At the PBEsol level, Hf₆ZrTi₂ intermetallic (No. 191) shows a density of states within about 0.2 eV of the Fermi level of 0.917 states/eV per atom, a shear modulus (Hill average) of 58.27 GPa, a Young's modulus (Hill average) of 149.2 GPa, an elastic constant C11 of 199.1 GPa, an elastic constant C12 of 83.64 GPa and an elastic constant C13 of 55.14 GPa.
At the PBEsol level, As substituting for Se (site 1 of 2) in a sheet of ReSeTe (1 in 12) shows a substitution energy of 1.01 eV.
According to LDA, Se substituting for S in La3Bi2S (P-3m1) (1 in 4) (remark: doubtful: it includes the strain energy of another functional's geometry) has a substitution energy of 0.42 eV.
At the HSE06 level, the (10-10) surface of Ca3ZnAl3Ge2 (P-62m) (12.1 Å film) (remark: doubtful: it includes the strain energy of another functional's geometry) shows a surface energy of 0.90 J/m2.
At the r²SCAN level, a (0001) thin film of Au₃Cu intermetallic (about 12 Å thick ({0001} on the underlying hexagonal axes), with Ag for the outermost Au) (remark: doubtful) shows a work function of 4.79 eV.
According to PBEsol, the Ir_Co defect in cobalt zirconium silicide Co₂ZrSi₂ (No. 139) (10% Ir) has a density of states within about 0.4 eV of the Fermi level of 0.547 states/eV per atom.
According to HSE06, the lanthanum yttrium zirconium oxide La₂Y₂Zr₃O₁₂ (No. 148) has a theoretical widest gap near the Fermi level of 5.787 eV and a theoretical gap between filled and empty levels of 5.787 eV.
According to HSE06, the (110) surface of Y3ScIn4 (P4/mmm) (7.7 Å film) has a theoretical band gap of 0.00 eV.